Compound; Symmetry; Method; Calculated minimum vertical band gap [eV]
YAgOS; R-3m; r2SCAN50; 4.738